Calculated properties

UFe2C2 (#164) | DFT-r2SCAN | mass per unit volume: 10.45 g/cm3 | cohesive energy E_c: 6.01 eV atom⁻¹ | density of states at the Fermi energy: 0.968 per eV per atom
GdZnI5 (#15) | DFT-r2SCAN (remark: the magnetic order is undecided) | magnetic moment: 0.00 μ_B/atom
K2CuTaS4 (Fddd) | r2SCAN+rVV10 | formation energy from the elements: -1.24 eV atom⁻¹
LaPtAu (#44) | r2SCAN+rVV10 | magnetic moment: 0.00 μ_B/atom
Cs2HfTe3 (#12), spin polarization neglected | DFT-PBE | formation energy from the elements: -1.00 eV atom⁻¹
Fe3GaH (#221) | DFT-r2SCAN | maximum local magnetic moment: 2.41 μB | spontaneous magnetization: 1.73 T | abs((N_↑ − N_↓)/(N_↑ + N_↓)) at E_F: 5 % | energy of the lowest non-ferromagnetic order relative to the ferromagnetic state: 141 meV per magnetic atom
Tm3Pd4Zn4 (#71) | DFT-PBE | mass per unit volume: 9.58 g/cm3 | density of states at the Fermi energy: 0.43 per eV per atom
Y3GaC (#221), (310) surface | DFT-r2SCAN | γ_surf: 1.42 J/m2